Crystal & Symmetry & System & Functional & Remark & Result \\
\hline
ordered Mg$_{0.125}$Zn$_{0.875}$Se & F$\bar{4}$3m & As substitutional on Zn (As$_{Zn}$), an ordered alloy, on the 4b site with 4 Se neighbours at a mean 2.47 Å & DD-RSH-CAM & a charge may not be stable & transition level ε(+2/+3) measured from the VBM 0.14 eV; transition level ε(+2/+3) measured down from the CBM 3.06 eV \\
low-density amorphous InGaZnO$_{4}$ (5.24 g/cm³) & - & H atom (neighbours Ga at 1.67 Å (which has 3 O), Ga at 1.90 Å (2 O); nearest O at 2.66 and 2.75 Å) at an O vacancy holding one H (charge 0; as H on metal; the missing O was bonded to 2 Ga and 1 Zn; nearest metals Ga at 2.1 Å, Ga at 2.5 Å, Zn at 2.7 Å, Ga at 3.4 Å and In at 3.4 Å) & HSE06 on r²SCAN geometries & not checked against measurements; a learned potential made the glass; this form is never the stable one in HSE06 & ¹H isotropic hyperfine coupling constant 44.5 MHz; ¹H A-tensor principal value (smallest by absolute value) 36.6 MHz; principal hyperfine parameter A$_{ii}$ of ¹H (second largest in magnitude) 38.1 MHz; A$_{max}$(¹H) (hyperfine principal value of largest magnitude) 58.9 MHz \\
Mg,Mo-codoped polar orthorhombic ZrO$_{2}$ (Pca2₁) with 3.12% Mg and 3.12% Mo on the cation sites & - & stress-free, one quasi-random Zr30MgMoO64 cell, uniform polarization reversal through the tetragonal structure & HSE06 on r²SCAN+rVV10 geometries & not checked against measurements & polarization reversal barrier 23.3 meV per formula unit \\
amorphous Ga-Zn oxide (Ga:Zn = 2:1) & - & Ga atom (bonded to 5 O; to 4 O without the defect; 3.34 Å from the defect) at an O vacancy (charge 0; the missing O was bonded to 2 Ga and 1 Zn; nearest metals Zn at 1.5 Å, Ga at 1.6 Å, Ga at 1.8 Å, Ga at 3.1 Å and Ga at 3.3 Å) & LAK on r²SCAN geometries & such values missed their lab check; a learned potential made the glass & ⁷¹Ga quadrupolar coupling constant C_Q -13.9 MHz \\
reaction Ru(CH2CHCHCH2)(PhEt)* + O* → Ru(cyclo[C(CH2CH2)CHCHCHCHCH])(CH2CHCHCH2)* + OH* on Ru(10-15) precovered with 5.9 O per nm² & - & 1.69 nm² cell, PhEt: ethylbenzene & r²SCAN+rVV10//rev-vdW-DF2 & the same calculation in rev-vdW-DF2 missed its lab check on clean surfaces' barriers; the layer rearranges into a higher form than its reference, and a lower one may exist; the search may have missed a lower arrangement of the layer; the clean surface's cell may differ in width; the clean surface's value is doubtful; further bonds break past the saddle & ΔΔE_TS (covered − clean, each vs. gas phase) 2.22 eV \\
h-BN & P63/mmc & C on B's site, net spin 0 μB at charge +1 and 1 μB at charge 0 & DD-r²SCAN & such values missed their lab check & E$_{rel}$ (q = +1, from the q = 0 geometry) 0.78 eV; Huang–Rhys factor in charge state +1, starting from the geometry of charge state 0 7.2; ħΩ (charge +1, +1/0 configuration coordinate) 100 meV; E$_{rel}$ (q = 0, from the q = +1 geometry) 0.50 eV; Huang–Rhys factor in charge state 0, starting from the geometry of charge state +1 5.3; ħΩ (charge 0, +1/0 configuration coordinate) 82 meV \\
amorphous In-Ga-Zn oxide (In:Ga:Zn = 2:3:1) & - & O atom (bonded to 1 In and 2 Ga; 3.60 Å from the defect) at an O vacancy (charge +2; the missing O was bonded to 1 In and 2 Ga; nearest metals In at 2.0 Å, Ga at 2.3 Å, Ga at 2.5 Å, Ga at 3.5 Å and Ga at 3.7 Å) & LAK on r²SCAN geometries & such values missed their lab check; a learned potential made the glass; includes a lasting rearrangement of the glass & ¹⁷O QCC (C_Q) 3.95 MHz \\
Ta(NtBu)(NEt2)3 adsorbed on 4H-SiC(0001), with one H on each top Si atom & - & coverage 0.64 per nm², intact & r²SCAN+rVV10 & - & smallest interatomic distance between non-bonded adsorbate H and surface H atoms 2.23 Å \\
bare Ir(111) & - & band of the C-C stretch of CH3 bonded to C (2 modes per cell) at the reacting site after the step ZnEt2 → ZnEt* + Et*, 1.0 nm² cell & r²SCAN+rVV10 & not checked against measurements; noisy force constants; the product may have lower forms & I$_{IR}$ per cell (E ⊥ surface) 6.0 km/mol \\
cubic diamond (C) & - & complex formed by a substitutional Sn atom and a substitutional Mg atom (Sn$_{C}$–Mg$_{C}$), charge +1, spin 1/2, about Cs symmetry, nucleus: Sn with 6 C at 1.97 to 2.31 Å and 1 Mg at 2.26 Å, part of the defect, 1.99 Å from the atom with the most spin & HSE06 & the isotropic part lacks core polarization & a$_{iso}$(¹¹⁹Sn) 824 MHz; anisotropic ¹¹⁹Sn hyperfine coupling constant b (A∥ = a + 2b) -49.2 MHz \\
P diffusion along the coincidence interface of Rh(111) with Si-terminated 3C-SiC(111) & - & matched at 4:3 surface cells, rotated by 30°, SiC strained by 0.7% and 0.7% & RPBE & the same calculation in r2SCAN missed its lab check; an idealized interface & energy difference between substitutional P and the most stable state of P there 0.00 eV; energy difference between the substitutional P–vacancy pair on Rh sites and the most stable state of P there 1.07 eV; energy difference between the P interstitial or interstitialcy and the most stable state of P there 0.61 eV \\
amorphous oxide with a metal composition of In:Ga:Zn = 2:1:3 & - & In atom (bonded to 6 O at 2.05 to 2.38 Å), defect-free, quenched sample 7 & HSE06 on r²SCAN geometries & such values missed their lab check, which had only other elements; a learned potential made the glass; the sign means little, as η is near 1 & C_Q (e²qQ/h) of ¹¹⁵In -144 MHz \\
metathesis reaction AlH(CH$_{3}$)$_{2}$ + SnCl$_{4}$ → AlH(CH$_{3}$)Cl + Sn(CH$_{3}$)Cl$_{3}$ in the gas phase & - & - & transition-state theory with Eckart tunneling on ωB97M-V//ωB97X-D3(BJ) & not checked against measurements; overstated, as the saddle lies below the reactants & log10 of the reaction efficiency k/k$_{coll}$ at 100 °C in the high-pressure limit -5.6; log10 of the reaction efficiency k/k$_{coll}$ at 200 °C in the high-pressure limit -5.6; log10 of the reaction efficiency k/k$_{coll}$ at 300 °C in the high-pressure limit -5.6; log10 of the reaction efficiency k/k$_{coll}$ at 400 °C in the high-pressure limit -5.5 \\
RuF₃* → RuF₂* + F* on Al/Ru-terminated RuAl(110) & - & - & r²SCAN+rVV10//rev-vdW-DF2 & this method puts whole depositions too far uphill; the slab's lower magnetic state isn't used & reaction energy with each species adsorbed separately -0.15 eV \\
CdS & P6$_{3}$mc & wurtzite structure, in shear on (0001) along [1-100], other stresses relaxed & r2SCAN & - & true shear stress τ at γ = 21% 2.47 GPa; true shear stress τ at γ = 24.5% 2.64 GPa; true shear stress τ at γ = 28% 2.73 GPa; true shear stress τ at γ = 31.5% 2.69 GPa; true shear stress τ at γ = 35% 2.43 GPa \\
AlN & - & Mo substitutional on Al (Mo$_{Al}$), charge -1, spin 2, about C1 symmetry, nucleus: N with 3 Al at 1.86 Å and 1 Mo at 2.12 Å, 2.12 Å from the atom with the most spin & HSE06 & - & a$_{iso}$(¹⁴N) -1.67 MHz; dipolar hyperfine coupling T of ¹⁴N (A∥ = A$_{iso}$ + 2T) -0.77 MHz; e²Qq/h (¹⁴N) 0.63 MHz; nuclear quadrupole coupling asymmetry η 0.12; integrated spin magnetization in the atom's Voronoi volume 0.123 electrons; atomic s spin population ρ$_{s}$ (PAW sphere) -0.002 electrons \\
cubic BAs & F$\bar{4}$3m & interstitial W (W$_{i}$), neutral, 1e20 defects/cm³ & PBEsol (partly with r²SCAN force constants) + T-matrix and Boltzmann transport & the same calculation in r2SCAN missed its lab check; from a small supercell, whose images affect the defect strongly; the force constants are rough & k$_{L}$ (T = 200 K) 98.7 W/mK; k$_{L}$ (T = 400 K) 62.9 W/mK; k$_{L}$ (T = 600 K) 50.4 W/mK \\
InP & F-43m & ordered alloy with Mg on 1 of 8 In sites, neutral In7MgP8 cell of symmetry F-43m, in shear on (111) along [11-2], other stresses relaxed & HSE06 on r²SCAN geometries & not checked against measurements; earlier instabilities weren't tested & ideal shear strength (estimated at the r2SCAN peak strain) 4.20 GPa \\
non-crystalline In-Zn oxide of metal composition In:Zn = 1:3 & - & O atom (bonded to 2 In and 2 Zn; 3.32 Å from the defect) at interstitial H (charge -1; as a hydroxyl; nearest metals Zn at 2.3 Å, Zn at 2.4 Å, Zn at 2.4 Å, In at 2.7 Å and Zn at 2.8 Å) & HSE06 on r²SCAN geometries & such values missed their lab check; a learned potential made the glass; it may ionize in a larger cell; metals trap two of the electrons, and in HSE06 such forms are almost never as stable as charge +1; includes a lasting rearrangement of the glass & ¹⁷O QCC (C_Q) 2.46 MHz \\
x = 1.5 composition of a-SiOₓ modeled by Si$_{44}$O$_{66}$ & - & one HF molecule, at one cell's bottleneck, in a ring of 8 Si and 7 O atoms, centred 1.81 Å from the nearest atom of the undisturbed glass, closest contact H to O 1.68 Å, at the transition state & r²SCAN+rVV10 & the glass is a bond-switching model & net Bader charge on the molecule -0.04 e; internuclear distance of the molecule's bond 0.955 Å; Δr$_{max}$ of the host atoms 0.74 Å; glass deformation energy E$_{def}$ 0.62 eV \\
the reaction MoF5* → MoF4* + F* on Si-terminated Mo3Si(110) precovered with 17.7 Si per nm² & - & 1.35 nm² cell & harmonic transition-state theory on rev-vdW-DF2 & this method missed its lab check on clean surfaces' barriers; the barrier may be too high, as the path starts above the reactants' lowest state; the surface itself rearranges; the search may have missed a lower arrangement of the layer; the barrier may be too low, as DFT didn't follow the whole path & log10 of the reaction probability per incident gas molecule at 300 °C 0.0 \\
beta-Ga$_{2}$O$_{3}$ & - & complex formed by a Cl substitutional on O and a Ca substitutional on Ga (Cl$_{O}$–Ca$_{Ga}$), in its lowest form at each charge & HSEsol & its two charges lie on unlike sites or axes; not checked against measurements & transition level ε(+1/+2) measured from the VBM 0.37 eV; d(E$_{T}$ − E$_{V}$)/dp, +2/+1 level 21 meV/GPa; pressure derivative of the (+2/+1) level depth below the conduction-band minimum 24 meV/GPa \\
RhCl(PF3)2 adsorbed on Rh(211) precovered with 7.9 O per nm² & - & 1.78 nm² cell & rev-vdW-DF2 & this method missed its lab check on clean surfaces; the surface itself rearranges; the layer rearranges into a higher form than its reference, and a lower one may exist; it may split as it lands; a bond is so stretched that an adsorbate may be little more than its pieces; an adsorbed state may be short-lived & weakening of adsorption relative to the clean surface (positive if weaker) 1.57 eV \\
defect-free freestanding 1H-WS$_{2}$ monolayer with one Si atom on it & - & - & transition-state theory on RPBE-D3(0) on r²SCAN+rVV10 geometries & not checked against measurements; bonds of the sheet break open; the atom probably desorbs more easily than it passes; assumes that the spin changes freely; rough, by a factor of ten or more; no tunnelling & log_10[k(25 °C)/s⁻¹] for crossing the sheet-penetration barrier from the site where it lands -48.5; log_10[k(400 °C)/s⁻¹] for crossing the sheet-penetration barrier from the site where it lands -15.2 \\
zircon-type HfSiO$_{4}$ & - & complex formed by a vacant Hf site and a F substitutional on O (Va$_{Hf}$–F$_{O}$), charge 0, spin 1/2, about C1 symmetry, nucleus: Hf with 8 O at 2.11 to 2.27 Å, 4.59 Å from the atom with the most spin & HSE06 & this charge is never the stable one; the isotropic part lacks core polarization & ¹⁷⁷Hf Fermi contact hyperfine interaction -1.36 MHz; ¹⁷⁷Hf dipolar HFC A$_{dip}$ (A∥ = A$_{iso}$ + 2A_dip) -0.05 MHz \\
Co on the Al site at the Σ11 (113)[1$\bar{1}$0] symmetric tilt GB in L1_2 Al$_{3}$Sc & - & 0.9 solute atoms per nm² & PBEsol & not checked against measurements; the solute's site lies off the boundary plane & segregation energy relative to the equivalent site in bulk Al$_{3}$Sc (negative if bound), most stable site 0.19 eV \\
Pd4 on θ-TaN(0001) terminated by a full NH layer in place of the next N & - & unreacted with the surface & r²SCAN+rVV10 & this method missed its lab check; a lower flat form between the capping groups may have been missed; the program warned about an electronic state; the slab's magnetism may be an artefact; an idealized termination & heaped or upright form energy, taken relative to the flat-lying form -1.18 eV \\
H-covered Ge(111) with one adatom bound to each topmost Ge & - & etch step (*Ge)GeH3 + HF(g) → *GeH + GeH3F(g) (HF breaking the last Ge-Ge back bond), 1.25 nm² cell & rev-vdW-DF2//r²SCAN+rVV10 & not checked against measurements & adsorption energy of the pre-reaction complex (negative if exothermic) -0.17 eV; energy of the separated products relative to the separated reactants 0.15 eV; energy of reaction from infinitely separated reactants to surface-bound products prior to desorption -0.01 eV; desorption energy of the gas-phase product 0.16 eV \\
ZnO (wurtzite), Ca content 25% of cation sites & - & (0001) film at +2% biaxial strain, one quasi-random Zn36Ca12O48 cell, single domain & PBEsol & not checked against measurements & C11 165 GPa; C12 103 GPa; C13 91 GPa; C33 120 GPa; C44 39 GPa \\
protonolysis reaction RhF₆ + (CH₃)₂NNH₂ → Rh(CH₃N(CH₃)NH)F₅ + HF in the gas phase & - & - & r²SCAN-D4//ωB97X-D3(BJ) & the same calculation in ωB97M-V missed its lab check on transition metals' reaction enthalpies; a species has a lower, rearranged form & molar reaction enthalpy Δ$_{r}$H at T = 298 K -296.7 kJ mol⁻¹ \\
(101) face of α-cristobalite (SiO$_{2}$) bearing 4.9 single silanols (≡Si–OH) per square nanometre & - & reaction O-Al(NMe2)2* + NH3 → O-Al(NH2)(NMe2)* + HNMe2 (co-reactant's ligand exchange; following O-H* + Al(NMe2)3 → O-Al(NMe2)2* + HNMe2; the grafted Al is bonded to one O and one OH of the surface), 1.63 nm² cell & r²SCAN+rVV10 & this method missed its lab check on barriers; a higher saddle may lie on the way; the saddle covers only a later part of the step; the saddle covers only part of the step & reverse barrier height measured from the adsorbed product state 0.16 eV \\
SiO$_{2}$-covered Si(001) (model #3) & - & Si dangling bond (backed by three Si, a centre of the Pb family) with added NH2 (charge 0; 0.1 Å into the amorphous SiO2 from the interface; nearest its centre are N at 0.2 Å, H at 1.1 Å and H at 1.1 Å) in a stack & PBEsol on HSE06 geometries & atoms' shifts narrowly missed their lab check; one small model of the interface & defect-induced Si 2p BE shift in the initial-state approximation (one atom, 1.5 Å from the defect center) 0.16 eV; defect-induced O 1s BE shift in the initial-state approximation (one atom, 3.0 Å from the defect center) 0.14 eV; defect-induced Si 2p BE shift in the initial-state approximation (one atom, 3.1 Å from the defect center) -0.11 eV; defect-induced Si 2p BE shift in the initial-state approximation (one atom, 3.2 Å from the defect center) -0.04 eV; defect-induced O 1s BE shift without final-state effects (mean of 2 atoms 3.3 Å from the defect center) 0.04 eV; defect-induced Si 2p BE shift in the initial-state approximation (one atom, 3.3 Å from the defect center) -0.14 eV \\